First-principles data

Crystal & Symmetry & Case & Theory & Calculated E$_{gap}$ [eV] \\
\hline
CaB2O4 & Cccm & - & PBEsol+D3(BJ) & 5.5 \\
TiAs2O6F2 & P-3 & - & HSE06+D3 & 5.1 \\
BiBr3 & C2/m & - & LDA & 2.5 \\
As$_4$B$_3$In & R3m & at a pressure of 10 GPa & SCAN+rVV10 & 0.0 \\
CdPb$_3$SSe$_2$Te & Amm2 & - & HSE06 & 0.0 \\
Ca$_4$ClSbTe$_2$ & I4/mmm & - & HSE06 & 2.0 \\
AgAuRb$_2$Te$_2$ & P-6m2 & constrained to the K$_2$AgAuTe$_2$ lattice & LDA & 0.0 \\
ordered Mg$_2$Ta$_{0.5}$Nb$_{0.5}$N$_3$ & C2 & - & HISS & 2.6 \\